DFT results

Crystal, Symmetry, Method, Remark, Excess enthalpy over a mechanical mixture of Cmcm LaPdGe2 and Cmcm LaPdSi2 [meV per atom]
Pd2La2SiGe3, Amm2, SCAN+rVV10, doubtful: it includes the strain energy of another functional's geometry, 18.80
Pd2La2Si3Ge, Amm2, r2SCAN+SOC, doubtful: it includes the strain energy of another functional's geometry, -11.17